With HSE06, we obtain for TlCsSiCl5Br in Imm2 (remark: without LO-TO splitting) a highest-frequency Γ mode without LO–TO splitting of 422 1/cm.
With PBEsol, we obtain for Li3POSe3 in Cm an isotropic aggregate V_S of 2.007 km/s and an elastic Debye temperature θ_D of 250.1 K.
With MS-PBEl, we obtain for monoclinic MnLiO2 in C2/m (remark: not the ground state) a magnetic moment per atom of 1.00 μ_B/atom.
Calculations on Y4GaInN6 in Cm with PET-OMat-S (machine-learned potential) yield an E_form of -1.10 eV/atom.
Calculations on BiCa3BrCl2 in P4/mmm with GAM yield a mean atomic volume of 33.5 Å³/atom.
Calculations on MoZr5N6 in P-6m2 with SevenNet-l3i5 (machine-learned potential) yield a G_Hill of 114.8 GPa, a VRH-averaged elastic modulus E of 301.8 GPa, a stiffness matrix element C11 of 417.4 GPa, a stiffness matrix element C12 of 196.8 GPa, a stiffness matrix element C13 of 189.4 GPa and a stiffness matrix element C33 of 463.8 GPa.
With PBEsol, we obtain for Pd2AuAl in P4/mmm a lowest q = 0 optical phonon frequency ν_opt (minus sign if imaginary) of 91.77 1/cm, a phonon-limited in-plane resistivity ρ_ab at 300 K of 6.051 micro-ohm cm, a 300 K lattice-scattering resistivity along c of 5.339 micro-ohm cm, an electron-phonon coupling strength λ of 0.212 and an electronic mean free path at T = 300 K of 20.62 nm.
With HSE06, we obtain for Ga6AlP5As2 in R3m a m_e* of 0.31 m0.
Calculations on MnIrZrMg in F-43m with PET-OMat-S (machine-learned potential) (remark: without LO-TO splitting) yield a highest-frequency Γ mode without LO–TO splitting of 287 1/cm.
Calculations on Au4Hf in I4/m with PET-OMat-S (machine-learned potential) yield a lowest q = 0 optical phonon frequency ν_opt (minus sign if imaginary) of 68.53 1/cm.
With rev-vdW-DF2, we obtain for GaCu2Sc in P4/mmm a calculated electronic band gap of 0.00 eV.
Calculations on Ru4GeSi in P4/mmm (constrained to the Pt4GeSi lattice) with r2SCAN yield a c-axis resistivity–mean free path product of 7.726 10⁻¹⁶ Ω m².